First-principles data

ωB97M-V/SMD//B3LYP-D4 run on aqueous cleavage of the Si-O bond of Si(OH)2-O in the ring Si(OH)2O(Si(OH)2O) (a cluster model of strained SiO2) by HF with H3O⁺, 3 additional explicit water molecules, 1 M preassociated etchant, associative pathway (remark: this method missed its lab check; the change with temperature is unreliable) finished: Gibbs energy barrier at 80 °C (largest rise from the reactants or any minimum reached first) = 41.1 kJ/mol, log10 of the Eyring rate per bond in s⁻¹ (80 °C, 1 mol/L of preassociated etchant) = 6.8
ωB97M-V/SMD//B3LYP-D4 run on the aqueous oxidation of the Si-H bond of Si-H on the dimer of a nine-atom cage cut from Si(100) and capped with H (a cluster model of silicon) by H2O2, 3 further explicit waters, etchant at 1 mol/L, multistep oxidation (remark: this method missed its lab check; the change with temperature is unreliable) finished: Gibbs energy barrier at 80 °C (largest rise from the reactants or any minimum reached first) = 149.3 kJ/mol, log10 of the Eyring rate per bond in s⁻¹ (80 °C, 1 mol/L of etchant) = -9.2
ωB97M-V/SMD//B3LYP-D4 run on attack by two HF(aq) on the SiN_x model cluster Si(NH2)2(OH)-NHSiH3 with rupture of the Si–N bond, 3 additional explicit water molecules, 1 M preassociated etchant, associative pathway (remark: this method missed its lab check; the change with temperature is unreliable; probably overstates the barrier, as another protonated group would leave first; ωB97M-V's Si-N barriers are far below those from measured etch rates) finished: Gibbs energy barrier at 80 °C (largest rise from the reactants or any minimum reached first) = 51.2 kJ/mol, log10 of the Eyring rate per bond in s⁻¹ (80 °C, 1 mol/L of preassociated etchant) = 5.3
ωB97M-V/SMD//B3LYP-D4 run on Ti–O bond rupture upon HF2⁻ attack on the Ti-silicate model compound Ti(OH)3-OSi(OH)3 in aqueous media, with 3 extra explicit water molecules and 1 M etchant, route where the new group first attaches to the metal (remark: this method missed its lab check; the change with temperature is unreliable; the metal has fewer neighbors than in many solids, so may react far more easily than its film; the metal may hold too few waters; ωB97M-V's barriers on metals are below measured ones; forms with a further bridge, which can be much lower, were left out) finished: Gibbs energy barrier at 80 °C (largest rise from the reactants or any minimum reached first) = 57.1 kJ/mol, log10 of the Eyring rate per bond in s⁻¹ (80 °C, 1 mol/L of etchant) = 4.4
ωB97M-V/SMD//B3LYP-D4 run on oxidation of the Ge–H bond in the SiGe cluster model GeH(SiH3)F–H by H2O2 in aqueous solution, extra explicit H2O: 3, etchant: 1 mol/L, reaction type: multistep oxidation (remark: this method missed its lab check; the change with temperature is unreliable; probably too high, as this functional overestimates saddles with a long O-O bond; ωB97M-V's barriers for Ge and SiGe are far above those from measured etch rates) finished: Gibbs energy barrier at 80 °C (largest rise from the reactants or any minimum reached first) = 150.2 kJ/mol, log10 of the Eyring rate per bond in s⁻¹ (80 °C, 1 mol/L of etchant) = -9.3
ωB97M-V/SMD//B3LYP-D4 run on aqueous cleavage of the Si-C bond of Si(OH)3-CH=CH2 (a cluster model of a low-k film, as made or after a plasma) by F⁻, associative attack at 1 molar etchant, with 3 more water molecules included explicitly (remark: this method missed its lab check; the change with temperature is unreliable) finished: Gibbs energy barrier at 80 °C (largest rise from the reactants or any minimum reached first) = 153.0 kJ/mol, log10 of the Eyring rate per bond in s⁻¹ (80 °C, 1 mol/L of etchant) = -9.8
ωB97M-V/SMD//B3LYP-D4 run on aqueous etching reaction in which HF acts with ethanoic acid to split the Si–N bond of Si(NH2)3-NHSiH3 (a model cluster for Si3N4), 3 additional explicit water molecules, 1 M preassociated etchant, associative pathway (remark: this method missed its lab check; the change with temperature is unreliable; probably overstates the barrier, as another protonated group would leave first; ωB97M-V's Si-N barriers are far below those from measured etch rates) finished: Gibbs energy barrier at 80 °C (largest rise from the reactants or any minimum reached first) = 29.7 kJ/mol, log10 of the Eyring rate per bond in s⁻¹ (80 °C, 1 mol/L of preassociated etchant) = 8.5
ωB97M-V/SMD//B3LYP-D4 run on the aqueous cleavage of the Si-O bond of Si(OH)3-OSiH3 (a cluster model of SiO2) by OH⁻, 2 further explicit waters, etchant at 1 mol/L, associative path (remark: this method missed its lab check; the change with temperature is unreliable) finished: Gibbs energy barrier at 80 °C (largest rise from the reactants or any minimum reached first) = 50.5 kJ/mol, log10 of the Eyring rate per bond in s⁻¹ (80 °C, 1 mol/L of etchant) = 5.4
ωB97M-V/SMD//B3LYP-D4 run on Ga–O bond cleavage in Ga(OH)F(H2O)-OGa(OH)2(H2O) (a cluster model of Ga2O3) by HF2⁻ in aqueous solution, with 3 extra explicit water molecules and 1 M etchant, route where the new group first attaches to the metal (remark: this method missed its lab check; the change with temperature is unreliable; the metal has fewer neighbors than in many solids, so may react far more easily than its film; the metal may hold too few waters; ωB97M-V's barriers on metals are below measured ones; forms with a further bridge, which can be much lower, were left out) finished: Gibbs energy barrier at 80 °C (largest rise from the reactants or any minimum reached first) = 39.1 kJ/mol, log10 of the Eyring rate per bond in s⁻¹ (80 °C, 1 mol/L of etchant) = 7.1
ωB97M-V/SMD//B3LYP-D4 run on cleavage of the Si–N bond of the silicon nitride cluster model Si(NH2)F2-NH2 by H3PO4 in aqueous solution, associative attack at 1 molar etchant, with 3 more water molecules included explicitly (remark: this method missed its lab check; the change with temperature is unreliable; ωB97M-V's Si-N barriers are far below those from measured etch rates) finished: Gibbs energy barrier at 80 °C (largest rise from the reactants or any minimum reached first) = 53.7 kJ/mol, log10 of the Eyring rate per bond in s⁻¹ (80 °C, 1 mol/L of etchant) = 4.9, Gibbs energy barrier at 160 °C (largest rise from the reactants or any minimum reached first) = 54.2 kJ/mol, log10 of the Eyring rate per bond in s⁻¹ (160 °C, 1 mol/L of etchant) = 6.4
ωB97M-V/SMD//B3LYP-D4 run on the aqueous cleavage of the Hf-O bond of Hf(OH)3-OHf(OH)3 (a cluster model of HfO2) by acid hydrolysis with H3O⁺, 3 further explicit waters, etchant at 1 mol/L, hydrolysis (remark: this method missed its lab check; the change with temperature is unreliable; the metal has fewer neighbors than in many solids, so may react far more easily than its film; the metal may hold too few waters; ωB97M-V's barriers on metals are below measured ones; forms with a further bridge, which can be much lower, were left out) finished: Gibbs energy barrier at 80 °C (largest rise from the reactants or any minimum reached first) = 71.6 kJ/mol, log10 of the Eyring rate per bond in s⁻¹ (80 °C, 1 mol/L of etchant) = 2.3, Gibbs energy barrier at 160 °C (largest rise from the reactants or any minimum reached first) = 74.6 kJ/mol, log10 of the Eyring rate per bond in s⁻¹ (160 °C, 1 mol/L of etchant) = 4.0
ωB97M-V/SMD//B3LYP-D4 run on Mo–O bond cleavage in MoO2(OH)-OMoO2OH (a cluster model of MoO3) by H3PO4 in aqueous solution, with 3 extra explicit water molecules and 1 M etchant, route where the new group first attaches to the metal (remark: this method missed its lab check; the change with temperature is unreliable; the metal has fewer neighbors than in many solids, so may react far more easily than its film; the metal may hold too few waters; ωB97M-V's barriers on metals are below measured ones; forms with a further bridge, which can be much lower, were left out) finished: Gibbs energy barrier at 80 °C (largest rise from the reactants or any minimum reached first) = 42.1 kJ/mol, log10 of the Eyring rate per bond in s⁻¹ (80 °C, 1 mol/L of etchant) = 6.6, Gibbs energy barrier at 160 °C (largest rise from the reactants or any minimum reached first) = 62.8 kJ/mol, log10 of the Eyring rate per bond in s⁻¹ (160 °C, 1 mol/L of etchant) = 5.4
ωB97M-V/SMD//B3LYP-D4 run on the aqueous cleavage of the Nb-N bond of NbO(OH)2-NHNbO(OH)2 (a cluster model of the oxidised surface of a nitride of Nb) by H2O2 (keeping its O-O bond), 3 further explicit waters, etchant at 1 mol/L, a path on which the metal first binds the new group (remark: this method missed its lab check; the change with temperature is unreliable; rough, as its top isn't a saddle; the metal has fewer neighbors than in many solids, so may react far more easily than its film; the metal may hold too few waters; ωB97M-V's barriers on metals are below measured ones; forms with a further bridge, which can be much lower, were left out) finished: Gibbs energy barrier at 80 °C (largest rise from the reactants or any minimum reached first, even off the path) = 38.0 kJ/mol, log10 of the Eyring rate per bond in s⁻¹ (80 °C, 1 mol/L of etchant) = 7.2
ωB97M-V/SMD//B3LYP-D4 run on Si-O bond breaking (Sn silicate cluster: Si(OH)3-OSn(OH)3, etchant: H3PO4, solvent: water), associative attack at 1 molar etchant, with 3 more water molecules included explicitly (remark: this method missed its lab check; the change with temperature is unreliable; the metal has fewer neighbors than in many solids, so may react far more easily than its film; the metal may hold too few waters; forms with a further bridge, which can be much lower, were left out) finished: Gibbs energy barrier at 80 °C (largest rise from the reactants or any minimum reached first) = 52.9 kJ/mol, log10 of the Eyring rate per bond in s⁻¹ (80 °C, 1 mol/L of etchant) = 5.0, Gibbs energy barrier at 160 °C (largest rise from the reactants or any minimum reached first) = 54.6 kJ/mol, log10 of the Eyring rate per bond in s⁻¹ (160 °C, 1 mol/L of etchant) = 6.4
ωB97M-V/SMD//B3LYP-D4 run on aqueous oxidation of the Ge-Si bond of GeH2-Si on an edge of a ten-atom cage cut from silicon and capped with H, as on a (100) face, with Si elsewhere (a cluster model of SiGe) by HO2⁻, extra explicit H2O: 3, etchant: 1 mol/L, reaction type: multistep oxidation (remark: this method missed its lab check; the change with temperature is unreliable; ωB97M-V's barriers for Ge and SiGe are far above those from measured etch rates) finished: Gibbs energy barrier at 80 °C (largest rise from the reactants or any minimum reached first) = 65.5 kJ/mol, log10 of the Eyring rate per bond in s⁻¹ (80 °C, 1 mol/L of etchant) = 3.2
ωB97M-V/SMD//B3LYP-D4 run on the aqueous cleavage of the Si-O bond of SiF3-OSiH3 (a cluster model of SiO2) by water (helped by ethylenediamine), 3 further explicit waters, etchant at 1 mol/L, associative path (remark: this method missed its lab check; the change with temperature is unreliable; another path, with a much lower barrier, may be taken instead) finished: Gibbs energy barrier at 80 °C (largest rise from the reactants or any minimum reached first) = 40.1 kJ/mol, log10 of the Eyring rate per bond in s⁻¹ (80 °C, 1 mol/L of etchant) = 6.9
ωB97M-V/SMD//B3LYP-D4 run on the aqueous cleavage of the Ge-O bond of Ge(OH)3-OGe(OH)3 (a cluster model of GeO2) by H2O2 (keeping its O-O bond), 3 further explicit waters, etchant at 1 mol/L, associative path (remark: this method missed its lab check; the change with temperature is unreliable) finished: Gibbs energy barrier at 80 °C (largest rise from the reactants or any minimum reached first) = 60.4 kJ/mol, log10 of the Eyring rate per bond in s⁻¹ (80 °C, 1 mol/L of etchant) = 3.9
ωB97M-V/SMD//B3LYP-D4 run on aqueous cleavage of the B-O bond of [B(OH)3-OSiH3]⁻ (a cluster model of borosilicate glass) by H3PO4, 3 extra explicit H2O, [etchant] = 1 M, dissociative mechanism (remark: this method missed its lab check; the change with temperature is unreliable) finished: Gibbs energy barrier at 80 °C (largest rise from the reactants or any minimum reached first) = 36.8 kJ/mol, log10 of the Eyring rate per bond in s⁻¹ (80 °C, 1 mol/L of etchant) = 7.4, Gibbs energy barrier at 160 °C (largest rise from the reactants or any minimum reached first) = 38.2 kJ/mol, log10 of the Eyring rate per bond in s⁻¹ (160 °C, 1 mol/L of etchant) = 8.4
ωB97M-V/SMD//B3LYP-D4 run on Si–O bond-breaking reaction in H3PO4-assisted aqueous hydrolysis of a low-k organosilicate, modeled by the Si(CH3)(OH)2-OSiH3 cluster, associative attack at 1 molar etchant, with 3 more water molecules included explicitly (remark: this method missed its lab check; the change with temperature is unreliable) finished: Gibbs energy barrier at 80 °C (largest rise from the reactants or any minimum reached first) = 104.6 kJ/mol, log10 of the Eyring rate per bond in s⁻¹ (80 °C, 1 mol/L of etchant) = -2.6, Gibbs energy barrier at 160 °C (largest rise from the reactants or any minimum reached first) = 119.6 kJ/mol, log10 of the Eyring rate per bond in s⁻¹ (160 °C, 1 mol/L of etchant) = -1.5
ωB97M-V/SMD//B3LYP-D4 run on oxidation of the Ge–H bond in the SiGe cluster model Ge(SiH3)F2–H by H2O2 in aqueous solution, extra explicit H2O: 3, etchant: 1 mol/L, reaction type: multistep oxidation (remark: this method missed its lab check; the change with temperature is unreliable; probably too high, as this functional overestimates saddles with a long O-O bond; ωB97M-V's barriers for Ge and SiGe are far above those from measured etch rates) finished: Gibbs energy barrier at 80 °C (largest rise from the reactants or any minimum reached first) = 141.7 kJ/mol, log10 of the Eyring rate per bond in s⁻¹ (80 °C, 1 mol/L of etchant) = -8.1
ωB97M-V/SMD//B3LYP-D4 run on aqueous cleavage of the Si-Br bond of Si(SiH3)3-Br (a cluster model of silicon after a halogen's etch) by HO2⁻ (keeping its O-O bond), associative attack at 1 molar etchant, with 3 more water molecules included explicitly (remark: this method missed its lab check; the change with temperature is unreliable; rough, as its top isn't a saddle) finished: Gibbs energy barrier at 80 °C (largest rise from the reactants or any minimum reached first) = 40.1 kJ/mol, log10 of the Eyring rate per bond in s⁻¹ (80 °C, 1 mol/L of etchant) = 6.9
ωB97M-V/SMD//B3LYP-D4 run on the aqueous cleavage of the B-O bond of B(OH)2-OSi(OH)3 (a cluster model of borosilicate glass) by acid hydrolysis with H3O⁺, 1 further explicit water, etchant at 1 mol/L, associative path (remark: this method missed its lab check; the change with temperature is unreliable; with so few waters the separated reactants lie too high, so the etchant seems too reactive) finished: Gibbs energy barrier at 80 °C (largest rise from the reactants or any minimum reached first) = 82.8 kJ/mol, log10 of the Eyring rate per bond in s⁻¹ (80 °C, 1 mol/L of etchant) = 0.6, Gibbs energy barrier at 160 °C (largest rise from the reactants or any minimum reached first) = 96.1 kJ/mol, log10 of the Eyring rate per bond in s⁻¹ (160 °C, 1 mol/L of etchant) = 1.4
ωB97M-V/SMD//B3LYP-D4 run on aqueous oxidation of the Si-Si bond of Si(OSiH3)(SiH3)(OH)-SiH3 (a cluster model of silicon with oxygen) by HO2⁻, extra explicit H2O: 3, etchant: 1 mol/L, reaction type: multistep oxidation (remark: this method missed its lab check; the change with temperature is unreliable) finished: Gibbs energy barrier at 80 °C (largest rise from the reactants or any minimum reached first) = 30.7 kJ/mol, log10 of the Eyring rate per bond in s⁻¹ (80 °C, 1 mol/L of etchant) = 8.3
ωB97M-V/SMD//B3LYP-D4 run on the aqueous cleavage of the Si-N bond of Si(NH2)2-NH in the ring Si(NH2)2NH(SiH2NH)2 (a cluster model of silicon nitride) by HF, 3 further explicit waters, etchant at 1 mol/L, associative path (remark: this method missed its lab check; the change with temperature is unreliable; probably overstates the barrier, as another protonated group would leave first; ωB97M-V's Si-N barriers are far below those from measured etch rates) finished: Gibbs energy barrier at 80 °C (largest rise from the reactants or any minimum reached first) = 45.6 kJ/mol, log10 of the Eyring rate per bond in s⁻¹ (80 °C, 1 mol/L of etchant) = 6.1
ωB97M-V/SMD//B3LYP-D4 run on the aqueous cleavage of the In-P bond of In(OH)2(H2O)-PH2 (a cluster model of InP) by HF, 3 further explicit waters, etchant at 1 mol/L, a path on which the metal first binds the new group (remark: this method missed its lab check; the change with temperature is unreliable; the metal has fewer neighbors than in many solids, so may react far more easily than its film; the metal may hold too few waters; ωB97M-V's barriers on metals are below measured ones) finished: Gibbs energy barrier at 80 °C (largest rise from the reactants or any minimum reached first, even off the path) = 82.0 kJ/mol, log10 of the Eyring rate per bond in s⁻¹ (80 °C, 1 mol/L of etchant) = 0.7
ωB97M-V/SMD//B3LYP-D4 run on aqueous cleavage of the Si-Si bond of SiH2(OH)-SiH2PH2 (a cluster model of phosphorus-doped silicon) by water, adduct-free direct route in pure H₂O, 3 explicit waters in addition to the reactants (remark: this method missed its lab check; the change with temperature is unreliable) finished: Gibbs energy barrier at 80 °C (largest rise from the reactants or any minimum reached first) = 110.0 kJ/mol, log10 of the Eyring rate per bond in s⁻¹ (80 °C, in pure water) = -3.4, Gibbs energy barrier at 160 °C (largest rise from the reactants or any minimum reached first) = 123.1 kJ/mol, log10 of the Eyring rate per bond in s⁻¹ (160 °C, in pure water) = -1.9
ωB97M-V/SMD//B3LYP-D4 run on Ge–Si bond cleavage in Ge(SiH3)(OH)2-SiH3 (a cluster model of SiGe) by HF2⁻ in aqueous solution, associative attack at 1 molar etchant, with 2 more water molecules included explicitly (remark: this method missed its lab check; the change with temperature is unreliable; ωB97M-V's barriers for Ge and SiGe are far above those from measured etch rates) finished: Gibbs energy barrier at 80 °C (largest rise from the reactants or any minimum reached first) = 140.5 kJ/mol, log10 of the Eyring rate per bond in s⁻¹ (80 °C, 1 mol/L of etchant) = -7.9
ωB97M-V/SMD//B3LYP-D4 run on Si-Si bond cleavage by aqueous HF2⁻ at SiH2-SiH2 in the SiH2(SiH2)4 ring cluster model of amorphous silicon, associative attack at 1 molar etchant, with 3 more water molecules included explicitly (remark: this method missed its lab check; the change with temperature is unreliable; rough, as its top isn't a saddle) finished: Gibbs energy barrier at 80 °C (largest rise from the reactants or any minimum reached first) = 88.2 kJ/mol, log10 of the Eyring rate per bond in s⁻¹ (80 °C, 1 mol/L of etchant) = -0.2
ωB97M-V/SMD//B3LYP-D4 run on aqueous cleavage of the Si-O bond of Si(OH)2-O in the ring Si(OH)2O(Si(OH)2O) (a cluster model of strained SiO2) by OH⁻, associative attack at 1 molar etchant, with 3 more water molecules included explicitly (remark: this method missed its lab check; the change with temperature is unreliable) finished: Gibbs energy barrier at 80 °C (largest rise from the reactants or any minimum reached first) = 45.2 kJ/mol, log10 of the Eyring rate per bond in s⁻¹ (80 °C, 1 mol/L of etchant) = 6.2
ωB97M-V/SMD//B3LYP-D4 run on Ga–As bond cleavage in Ga(OH)2(H2O)-AsH2 (a cluster model of GaAs) by H3PO4 in aqueous solution, with 4 extra explicit water molecules and 1 M etchant, route where the new group first attaches to the metal (remark: this method missed its lab check; the change with temperature is unreliable; the metal has fewer neighbors than in many solids, so may react far more easily than its film; the metal may hold too few waters; ωB97M-V's barriers on metals are below measured ones) finished: Gibbs energy barrier at 80 °C (largest rise from the reactants or any minimum reached first) = 82.1 kJ/mol, log10 of the Eyring rate per bond in s⁻¹ (80 °C, 1 mol/L of etchant) = 0.7, Gibbs energy barrier at 160 °C (largest rise from the reactants or any minimum reached first) = 83.1 kJ/mol, log10 of the Eyring rate per bond in s⁻¹ (160 °C, 1 mol/L of etchant) = 2.9
ωB97M-V/SMD//B3LYP-D4 run on aqueous oxidation of the Si-As bond of SiH2(OH)-AsH2 (a cluster model of arsenic-doped silicon) by HO2⁻, extra explicit H2O: 3, etchant: 1 mol/L, reaction type: multistep oxidation (remark: this method missed its lab check; the change with temperature is unreliable) finished: Gibbs energy barrier at 80 °C (largest rise from the reactants or any minimum reached first) = 38.0 kJ/mol, log10 of the Eyring rate per bond in s⁻¹ (80 °C, 1 mol/L of etchant) = 7.2
ωB97M-V/SMD//B3LYP-D4 run on Hf–O bond rupture upon OH⁻ attack on the Hf-silicate model compound HfF3-OSi(OH)3 in aqueous media, 3 extra explicit H2O, [etchant] = 1 M, hydrolysis pathway (remark: this method missed its lab check; the change with temperature is unreliable; rough, as its top isn't a saddle; the metal has fewer neighbors than in many solids, so may react far more easily than its film; the metal may hold too few waters; ωB97M-V's barriers on metals are below measured ones; forms with a further bridge, which can be much lower, were left out) finished: Gibbs energy barrier at 80 °C (largest rise from the reactants or any minimum reached first) = 56.7 kJ/mol, log10 of the Eyring rate per bond in s⁻¹ (80 °C, 1 mol/L of etchant) = 4.5